Computed values

At the LDA+U level, the (001) facet of rutile-type VF2 (8.2 Å film) shows a net moment of 1.0 μB per atom.
At the DFT (PBEsol) level, a (100)-oriented slab of SnP (about 12 Å thick) shows a density of states within about 0.2 eV of the Fermi level of 0.325 states/eV per atom.